First-principles data

According to r2SCAN ΔSCF on r2SCAN+rVV10 geometries, a C atom (in C11H10Co2O5; bonded to O and Co, and to Ir of the surface; one of 2 alike) of the adsorbed product of the step CCTBA → CO* + C11H10Co2O5* (CCTBA dissociates at its Co-C bond) on bare Ir(111) surface (coverage 0.98 × 10¹⁴ cm⁻²) (remark: its lab check passed, but had no case like this; the product may have lower forms) has a C 1s core-level binding energy relative to E$_F$ (calibrated against one experimental peak) of 285.60 eV. At the TASK on r2SCAN geometries level, hydrogen-doped cubic SrTiO$_3$ (space group Pm-3m), 2.08% O-site substitution, 1.0×10²¹ cm⁻³ (regularly spaced neutral dopants, constrained to the pristine r2SCAN cell, no SO coupling) (remark: not checked against measurements) shows a dopant-induced VB edge shift (host-core reference) of -0.069 eV, a fraction of spectral weight preserved at the valence band edge of 93 %, a proportion of the VBM wavefunction residing on H of 0.0 %, a ΔE$_C$ on doping (host-core aligned) of 0.094 eV, a retained spectral weight at the conduction band minimum (CBM) of 99 % and a fraction of the conduction band edge state on hydrogen of 0.0 %. According to ωB97X-D3(BJ), the transition state of the gas-phase abstraction Ir(cod)Cp + H → Ir(cyclo[CH2CH2CHCHCH2CHCHCH])Cp + H2 (doublet path; cod: 1,5-cyclooctadiene) has a d(C–H) of the breaking bond of 1.30 Å, an order of the breaking carbon-hydrogen bond from Mayer analysis of 0.53, a H···H distance (forming bond) of 1.00 Å and a forming H···H Mayer bond order of 0.44. At the LAK on r2SCAN geometries level, a Zn atom (bonded to 5 O; 2.76 Å from the defect) at interstitial H (charge -1; as a hydroxyl; nearest metals In at 2.5 Å, Zn at 2.6 Å, In at 2.7 Å, In at 2.7 Å and Zn at 2.8 Å) in amorphous oxide with a metal composition of In:Ga:Zn = 1:2:1 (remark: such values missed their lab check; a learned potential made the glass; it may ionize in a larger cell; metals trap two of the electrons, and in HSE06 such forms are almost never as stable as charge +1; includes a lasting rearrangement of the glass) shows a ⁶⁷Zn C_Q of 28.0 MHz. According to BEEF-vdW on rev-vdW-DF2 geometries, an ordered monolayer of the amine C4H11N (R-NH2 → RNH2*, R = butyl) on β-Mo$_2$N, clean (001) surface (remark: this kind of calculation missed its lab check; r2SCAN+rVV10's magnetism here may be an artefact) has a surface coverage giving the lowest energy per molecule, out of 3.69 and 5.54 of 3.69 molecules/nm². At the r2SCAN + T-matrix and Boltzmann transport level, a P interstitial defect (P$_{i}$) in 3C-SiC (charge state +1, free-carrier scattering neglected) (remark: this method missed its lab check on dopants that give free carriers; the defect's scattering is probably a little low; may not be converged in the phonon mesh) shows a k$_L$ (300 K, defect conc. 1e17 cm⁻³) of 502 W/m·K, a k$_L$ (300 K, defect conc. 1e18 cm⁻³) of 478 W/m·K, a phonon contribution to the thermal conductivity at 300 K with 1 × 10¹⁹ defects per cm³ of 362 W/m·K and a phonon thermal conductivity at 300 K and a defect density of 1 × 10²⁰ cm⁻³ of 185 W/m·K. According to PBEsol ΔSCF on r2SCAN geometries, a vacancy–Sc defect pair (VO–ScZr) in m-ZrO$_2$ (charge -1, on the O site with 4 Zr at 2.15 to 2.27 Å, atom: Zr with 6 O at 2.07 to 2.23 Å, 2.2 Å from the defect) (remark: such values missed their lab check, which had only other elements) has a Zr 3d BE shift vs. pristine crystal of -1.06 eV. At the r2SCAN+rVV10//rev-vdW-DF2 level, the AlClI$_2$* → AlClI* + I* step on the (101) face of Al/Cu-terminated θ-CuAl$_2$ (remark: the same calculation in rev-vdW-DF2 missed its lab check) shows a reaction barrier measured from the adsorbed reactant of 0.00 eV and an apparent activation energy relative to the gas-phase reactant of -2.10 eV. According to r2SCAN+rVV10 on rev-vdW-DF2 geometries, an ordered monolayer of the carboxylic acid C9H18O2 (R-COOH → RCOO* + H*, R = octyl, H* on a surface anion) on uncoated rutile-phase TiO$_2$(110) (3.49 molecules/nm², 2 per cell) (remark: this kind of calculation missed its lab check; sensitive to the slab's thickness; such changes were mostly too negative) has a coating-induced vacuum level shift without band bending of -1.38 eV. At the r2SCAN on HSE06 geometries level, Au on Si's site next to interstitial Li in diamond cubic Si (space group Fd-3m) (charge +1, spin 3/2, about C3v symmetry, nucleus: Si with 3 Si at 2.35 to 2.38 Å, 1 Au at 2.47 Å and 1 Li at 2.77 Å, 2.47 Å from the atom with the most spin, mean of 3 alike) (remark: the ground state is unsure; the isotropic part lacks core polarization) shows a Fermi-contact hyperfine coupling a for silicon-29 of -31.4 MHz and an anisotropic part b of the silicon-29 hyperfine interaction (where A∥ = a + 2b) of -9.58 MHz. According to optB88-vdW//rev-vdW-DF2, the reaction Sc(MeCp)3* → Sc(MeCp)2* + (MeCp)* on Al/Sc-terminated Al3Sc(111) precovered with 2.5 CH3CH(CH2)CH3 per nm² (slab cell with a surface area of 2.03 nm²) (remark: the same calculation in rev-vdW-DF2 missed its lab check on clean surfaces' barriers; the barrier may be too high, as the path starts above the reactants' lowest state; only an estimate, as no saddle converged; the clean surface's value is doubtful) has a transition-state energy relative to that on the clean surface, both referenced to the gas phase of 0.31 eV. At the DFT-r2SCAN level, an O atom (bonded to 3 In and 1 Ga; 2.65 Å from the defect) at an O vacancy holding two H (charge +2; as one H on metal and a hydroxyl; the missing O was bonded to 3 In and 1 Ga; nearest metals Ga at 1.8 Å, In at 2.2 Å, In at 2.5 Å, In at 2.8 Å and In at 3.6 Å) in amorphous oxide with a metal composition of In:Ga:Zn = 10:1:1 (remark: such values missed their lab check; a learned potential made the glass; includes a lasting rearrangement of the glass) shows a C_Q (e²qQ/h) of ¹⁷O of -1.98 MHz and an EFG tensor asymmetry of 0.38. At the r2SCAN+rVV10 on r2SCAN geometries level, one impact of a neutral 25 eV O atom on amorphous SiO$_2$ with free OH at a surface density of 1.4 groups/nm² (incident along the normal, aimed at a point 0.1 Å from the highest Si atom, on a line that passes 1.28 Å from O at the top and 1.96 Å from H 0.1 Å above the top, slab at 0 K) (remark: not checked against measurements; one trajectory, not a mean; a learned potential made the glass) shows a post-impact energy of the relaxed slab and all species leaving it, kinetic energy excluded, with respect to the original slab and the isolated projectile of 2.74 eV. At the LAK with a full core hole on r2SCAN geometries level, the mean spectrum of 48 random O atoms in indium zinc oxide (amorphous, 1 In per 5 Zn) (pristine structure, 1 eV smearing, energy scale set by matching the ZnO peak to experiment) (remark: such values missed their lab check; a learned potential made the glass) shows an O K-edge absorption threshold (taken at a cross-section of 0.25 Mb) of 531.72 eV, a centroid energy of the O K-edge absorption spectrum between 528 and 548 eV of 538.53 eV and an O K-edge absorption peak energy (single peak) of 534.5 eV. According to r2SCAN + one-dimensional multiphonon theory with HSE06 coupling, a H–Sc defect pair (H$_{i}$–Sc$_{Al}$) in wurtzite AlN (total magnetization (μB): 0 for q = +1, 1 for q = 0, metastable minimum for q = +1) (remark: one charge is never the lowest (negative U); one vibration describes it poorly; depends on where the coupling is taken; such values missed their lab check badly, and real capture can be far faster) has a σ$_p$ (direct multiphonon, 300 K, q = 0) of 3.2e-15 cm². At the DFT-r2SCAN level, a vacancy–W defect pair (VO–WHf) in monoclinic HfO$_2$ (space group P2$_1$/c, no. 14) (oxygen site having 4 hafnium neighbours, mean distance 2.20 Å, excess of spin-up over spin-down worth 1 μB at charge +1 and 2 μB at charge 0) (remark: the host also self-traps holes; such energies were too low in their lab check) shows a vertical emission energy for radiative hole capture at charge state 0 of 2.23 eV and a vertical photoionization energy for hole emission from charge state +1 of 3.83 eV. According to RPBE on r2SCAN+rVV10 geometries, t-PbTiO$_3$(001) (space group P4mm) between Ni-terminated NiAl(001) electrodes in short circuit (16 cation planes thick, ending in TiO$_2$ below and PbO above, CsCl-type NiAl strained to fit the film, abrupt single-domain model) (remark: not checked against measurements) has an energy asymmetry between the polar states, E(P$_{up}$) − E(P$_{down}$) of -1.86 J m⁻². At the r2SCAN+rVV10 level, a shorted capacitor of polar (Pca21) ZrO2 (001) between Mo(110) electrodes (8 cation planes thick, bcc Mo strained to fit the film, abrupt single-domain model, polarization counted from cubic fluorite, with 1 O removed for each outermost cation at its top interface, polarized toward the top interface, planes counted from the interface that the polarization points away from) (remark: not checked against measurements) shows a polar cation–anion off-centring along the film normal in cation layer 2 of 0.21 Å, a polar cation–anion off-centring along the film normal in cation layer 3 of 0.23 Å, a polar cation–anion off-centring along the film normal in cation layer 4 of 0.23 Å, a polar cation–anion off-centring along the film normal in cation layer 5 of 0.23 Å, a polar cation–anion off-centring along the film normal in cation layer 6 of 0.23 Å and a polar cation–anion off-centring along the film normal in cation layer 7 of 0.22 Å. At the DFT-r2SCAN level, an O atom (bonded to 4 Zn; 3.30 Å from the defect) at an O vacancy (charge 0; the missing O was bonded to 1 Ga and 2 Zn; nearest metals Zn at 1.6 Å, Zn at 1.6 Å, Ga at 2.4 Å, Zn at 2.7 Å and Zn at 2.8 Å) in gallium zinc oxide (amorphous, 1 Ga per 5 Zn) (remark: such values missed their lab check; a learned potential made the glass) shows a C_Q (e²qQ/h) of ¹⁷O of 2.41 MHz and an EFG tensor asymmetry of 0.58. According to rev-vdW-DF2, atomic N on the Al-terminated NiAl(100) surface (the most weakly bound atom of an adsorbed layer of 10.6 N atoms/nm² (7 per cell), with the others left on the surface, most stable site) has a maximum host displacement Δr$_{max}$ due to all N atoms in the cell of 0.81 Å and a lattice distortion energy of the host per cell, induced by all N atoms together of 3.29 eV. According to r2SCAN+rVV10 with HSE06 band edges, Ge substituting for Se (GeSe) in antimonselite (Sb$_2$Se$_3$) (Wyckoff 4c, CN = 3 (Sb), d$_{avg}$ = 2.87 Å, growth conditions minimizing the formation energy, with μ_Ge − μ_Ge(element) = 0 eV and μ_Se − μ_Se(element) = -0.48 eV) (remark: not checked against measurements) has a formation energy (charge +4, Fermi level at VBM) of -1.05 eV, a formation energy (charge +3, Fermi level at VBM) of -0.29 eV, a formation energy (charge +2, Fermi level at VBM) of -0.07 eV, a formation energy (charge +1, Fermi level at VBM) of 0.83 eV, a formation energy (charge 0, Fermi level at VBM) of 1.11 eV and a formation energy (charge -1, Fermi level at VBM) of 2.26 eV. According to HSE06 ΔSCF on r2SCAN geometries, a Zn atom (neighbours O at 1.92, 2.09 and 2.13 Å; H at 1.54 Å; nearest metal Zn at 3.04 Å; 1.54 Å from the defect) at an O vacancy with one H 3.6 Å away (charge -1; as H on metal; the missing O was bonded to 1 In, 2 Ga and 1 Zn; the metals nearest to the vacant site are Ga at 1.3 Å, In at 1.7 Å, Zn at 2.7 Å, Ga at 3.1 Å and Zn at 3.3 Å) in amorphous In-Ga-Zn oxide (In:Ga:Zn = 2:1:3) (remark: not checked against measurements; a learned potential made the glass; metals trap two of the electrons, and in HSE06 such forms are almost never as stable as charge +1; without the cell's charged background, about 0.2 eV higher per unit of positive charge) has a Zn 2p chemical shift in binding energy, referenced to the average of all Zn sites in the defect-free film of -0.14 eV. At the LAK on r2SCAN geometries level, a Zn atom (bonded to 4 O; 2.89 Å from the defect) at an O vacancy holding two H (charge +2; as one H on metal and a hydroxyl; the missing O was bonded to 4 Zn; nearest metals Zn at 1.9 Å, Zn at 1.9 Å, Zn at 2.1 Å, Zn at 3.2 Å and Zn at 3.4 Å) in indium zinc oxide (amorphous, 1 In per 3 Zn) (remark: such values missed their lab check; a learned potential made the glass) shows a ⁶⁷Zn C_Q of 16.0 MHz. At the DFT-HSE06 level, In on Si's site with added H near the interface of pseudomorphic Si0.75Ge0.25 on Si(001) (3.4 Å on the silicon side of interface no. 1) (remark: one site in one model; shallow levels aren't counted) shows a stable charge state q for E$_F$ anywhere in the Si$_{0.75}$Ge$_{0.25}$ band gap of 0.00 e. At the DFT-r2SCAN level, an O–Ge defect pair (O$_{i}$–Ge$_{Al}$) in alpha-Al$_2$O$_3$ (ground-state configuration in each charge state) (remark: not checked against measurements) shows a minimum eigenvalue of the elastic dipole tensor P(q = -3), electron chemical potential at the VBM (positive for a defect that expands the host) of 17.9 eV, an intermediate principal component of the defect elastic dipole in charge state -3, Fermi energy at the valence-band maximum, positive for a defect that expands the host of 49.7 eV and a most positive principal value of the elastic dipole tensor for charge state -3, Fermi level pinned at the VBM (positive for an expansive defect) of 54.1 eV. At the DFT-r2SCAN level, an O atom (bonded to 3 In; 3.09 Å from the defect) at interstitial H (charge -1; as a hydroxyl; nearest metals Zn at 2.2 Å, In at 2.3 Å, In at 2.6 Å, In at 2.8 Å and In at 3.4 Å) in indium zinc oxide (amorphous, 5 In per 1 Zn) (remark: not checked against measurements; a learned potential made the glass; it may ionize in a larger cell; metals trap two of the electrons, and in HSE06 such forms are almost never as stable as charge +1; without the cell's charged background, about 0.2 eV higher per unit of positive charge; with the core hole its sign may differ) shows an O 1s binding energy shift in the initial-state approximation, relative to the O mean in the pristine film of 0.02 eV and an O 1s binding energy shift without final-state effects, relative to the same atom in the absence of the defect of -0.10 eV. According to DFT-HSE06, V_As near the Al$_2$O$_3$/As-terminated GaAs(001) interface (9.4 Å into the GaAs from interface 1, the upper As-terminated (001) face of GaAs against Al2O3, at a site bonded to 4 Ga) (remark: one site in one model; shallow levels aren't counted; the defect moves or rebonds away from this site) has a q(E$_F$ = E$_{VBM}$), GaAs of 1 e and a charge state with the lowest formation energy for E$_F$ at the CBM of GaAs of -3 e. At the DFT (LDA) level, rs-AlN with 8.33 cation% Be and 8.33 cation% Si (cell and ions relaxed to zero stress, single Al$_{40}$Be$_4$Si$_4$N$_{48}$ SQS cell) (remark: not checked against measurements) shows an a-axis lattice parameter of 3.981 Å. According to r2SCAN with HSE06 band edges, Er substituting for Si (ErSi) in zircon (ZrSiO$_4$) (at the chemical-potential limit giving the lowest formation energy, Δμ(Er) = -8.2 eV, Δμ(Si) = -7.11 eV (elemental references)) (remark: not converged with the cell's size; the guest's 4f shell is frozen; not checked against measurements) has a formation energy (charge +3, Fermi level at VBM) of 2.37 eV, a formation energy (charge +2, Fermi level at VBM) of 2.77 eV, a formation energy (charge -1, Fermi level at VBM) of 7.27 eV and a formation energy (E$_F$ = E$_g$/2) of 4.05 eV. At the DFT-r2SCAN level, a Zn atom (neighbours O at 1.90, 2.05 and 2.08 Å; H at 1.66 Å; nearest metal Zn at 2.81 Å; 1.66 Å from the defect) at an O vacancy holding one H (charge -1; as H on metal; the missing O was bonded to 1 In, 1 Ga and 1 Zn; nearest metals In at 1.9 Å, Ga at 2.0 Å, Zn at 2.4 Å, In at 2.5 Å and Ga at 3.0 Å) in amorphous oxide with a metal composition of In:Ga:Zn = 3:2:1 (remark: not checked against measurements; a learned potential made the glass; it may ionize in a larger cell; metals trap two of the electrons, and in HSE06 such forms are almost never as stable as charge +1; includes a lasting rearrangement of the glass; without the cell's charged background, about 0.2 eV higher per unit of positive charge; with the core hole its sign may differ) shows a Zn 1s binding energy shift in the initial-state approximation, relative to the Zn mean in the pristine film of 0.82 eV and a Zn 1s binding energy shift without final-state effects, relative to the same atom in the absence of the defect of 0.52 eV. According to transition-state theory on rev-vdW-DF2//r2SCAN+rVV10, the reaction GaCl3(g) → GaCl2* + Cl* (dissociative adsorption; GaCl2 goes to the As atom and Cl to the In atom) at two bonded surface atoms (bare In and bare As) on clean InAs(110) surface (in-plane supercell area 1.57 nm²) (remark: r2SCAN+rVV10 missed its lab check on barriers) has a log10[k(400 °C)/s⁻¹], starting from the adsorbed state of 7.2, a log10[k(550 °C)/s⁻¹], starting from the adsorbed state of 8.3 and a log10[k(700 °C)/s⁻¹], starting from the adsorbed state of 9.0. According to optB88-vdW on rev-vdW-DF2 geometries, an ordered monolayer of the carboxylic acid C7HF5O2 (R-COOH → RCOO* + ½ H2, R = pentafluorophenyl) on clean gold (111) surface (2.75 molecules/nm², 1 per cell) (remark: not checked against measurements; without the herringbone reconstruction) has a ΔE$_{rxn}$ per molecule (vs uncoated surface + gas, negative if favourable) of -0.23 eV.